First-principles data

PET-OMAD-S (machine-learned potential) run on RuGe2 (ruthenium germanide) [C2/m], at 20 GPa finished: V/N = 14 Å³/atom